Calculated properties

HSE06 hybrid DFT gives a defect pair of P incorporated on the Si sublattice and P incorporated on the Si sublattice in Si2N2O (Cmc21) (charge +1, spin 1/2, about C1 symmetry, nucleus: N with 1 P at 1.66 Å and 2 Si at 1.74 to 1.75 Å, 1.66 Å from the atom with the most spin) (remark: this charge is never the stable one) a principal ¹⁴N hyperfine value (smallest in size) of 25.1 MHz, a principal ¹⁴N hyperfine value (middle in size) of 25.4 MHz, a principal ¹⁴N hyperfine value (largest in size) of 43.2 MHz and a core-polarization part of the isotropic ¹⁴N hyperfine coupling of -5.29 MHz.
r2SCAN meta-GGA predicts that a free-standing (111) nanofilm (thickness 0.87 nm) of TiSi2 (Fddd) (with a the shortest axis and c the longest, 14 atomic layers, both faces Si-terminated and cut 0.28 Å above the next Si layer, with 4.4 N atoms/nm² adsorbed in an ordered layer on the top face) (remark: this method missed its lab check on elements' work functions) has a work function (mean of the top and bottom faces) of 4.90 eV.
r2SCAN on HSE06 geometries predicts that a defect pair of the H interstitial and Ga incorporated on the Al sublattice in 2H-AlN (charge 0, spin 1/2, about Cs symmetry, nucleus: N with 3 Al at 1.88 to 1.92 Å, 1 Ga at 1.95 Å and 1 H at 2.12 Å, 2.12 Å from the atom with the most spin, mean of 2 alike) (remark: this charge is never the stable one) has a quadrupole coupling eQVzz/h of ¹⁴N of 0.95 MHz and a net spin on the atom (in its Voronoi cell) of 0.062 electrons.
DFT (PBEsol) gives the band of the Al-O stretch of OH bonded to two Al and Hf (mixed with the motion of the slab's own bonds; antisymmetric Al-O stretch of OH bonded to two Al; the lower in wavenumber of 2 such; one mode per cell) at the reacting site before the step O-H* + (O)2HfCl2* → (O)3HfCl* + HCl (earlier: HfCl4 binds at O-H and loses Cl as HCl, then the grafted group loses Cl as HCl to another O-H) on hydroxylated α-Al2O3(0001) slab bearing 15.3 bridging OH per square nanometer of surface (1.4 nm² cell) (remark: not checked against measurements; less sure, as it couples to atoms that were held; rough, from few k-points) an infrared intensity (per cell, summed over both in-plane directions) of 0.2 km/mol.
ωB97M-V/SMD//B3LYP-D4 with 12 explicit outer waters predicts that AsO(C6H4O2)⁻ (aq) (trigonal pyramidal, singlet, ligand bound by 2 phenolic O; ligand, in any protonation state: catecholate) has a total intrinsic atomic orbital charge on the outer waters of -0.39 e.
DD-RSH-CAM gives Pt on Al's site in InAl3As4 (P-43m) (an ordered alloy) a distance from the Pt atom to its nearest neighbour, As (charge +1) of 2.43 Å, a displacement of the Pt atom from the lattice site (charge +1) of 0.07 Å, a distance from the Pt atom to its nearest neighbour, As (charge 0) of 2.43 Å, a displacement of the Pt atom from the lattice site (charge 0) of 0.13 Å, a distance from the Pt atom to its nearest neighbour, As (charge -1) of 2.44 Å and a displacement of the Pt atom from the lattice site (charge -1) of 0.01 Å.
harmonic transition-state theory on RPBE//rev-vdW-DF2 gives the reaction Hf(MeCp)2N* + H* → Hf(MeCp)N* + MeCpH* on Hf/N-terminated HfN(100) (MeCpH: 1-methylcyclopentadiene) (remark: the saddle is only one stage's, and another may be higher; the barrier may be far too high, as the path may not begin at the reactant's lowest pose; DFT didn't follow the whole path) a log10 of the backward rate constant in s⁻¹ (300 °C, per site at unit coverages) of 3.1.
DFT-LDA gives monoclinic HfO2, space group P21/c, doped with scandium (12.5% of cation sites) and containing 3.12% compensating oxygen vacancies (clamped to the polar phase's (001) plane at 0% biaxial strain, in its own lowest orientation, one quasi-random Hf28Sc4O62 cell) (remark: not checked against measurements) an energy relative to the polar Pca21 film of -38.2 meV per formula unit.